Calculated properties

Crystal  Space group  System  Method  Surface energy per unit area [J m-2]
Cd3Zn12VSe16 (11-20)  R3m, rhombohedral  -  r2SCAN  0.39
PdRhO2 (11-20)  R-3m, rhombohedral  -  r2SCAN  1.58
TaGe (201)  P213, cubic  -  PBEsol  2.19
Ti5N4  C2/m  (31-2) surface  r2SCAN  1.62